TaWS4 (space group P-6m2) / r²SCAN+rVV10 / electronic density of states near the Fermi level (within about 0.2 eV) 0.377 states/eV per atom
Sb2OSeS (space group P1, no. 1) / HSE (remark: doubtful: the cells may differ in a second way, such as a distortion that only some of them made, so their differences needn't come from the stated change) / calculated lowest direct band-gap energy E_dir 1.714 eV
TaRu3Al2 (space group P4/mmm, no. 123) / HSE / mean atomic volume 14 Å3/atom
TiGa2Al3 (space group P-4m2, no. 115) / GGA-PBEsol (remark: without LO-TO splitting) / ω_max(Γ) 333 cm^-1
CaLa2InN (space group P4/mmm, no. 123), fixed SrLa2InN cell / HSE / calculated VBM–CBM gap 0.0 eV
RhPdZnAl (space group P4mm, no. 99) / GGA-PBEsol / basal-plane ρλ 11.79 10⁻¹⁶ Ω m² / c-axis resistivity–mean free path product 20.94 10⁻¹⁶ Ω m² / polycrystalline Poisson's ratio ν (Hill average) 0.340 / longitudinal sound velocity vl (polycrystalline) 5.446 km s⁻¹ / S-wave velocity of the polycrystalline material 2.682 km s⁻¹ / θD from the mean sound velocity 377.0 K
Sc2RuPd (space group P4/mmm), on the lattice of Sc2RuNi / HSE / electronic density of states near the Fermi level (within about 0.2 eV) 0.208 states/eV per atom
Rb2AuH5 (space group I4mm, no. 107), +1.2% equibiaxial strain in (001) / HSE / mean atomic volume 21 Å3/atom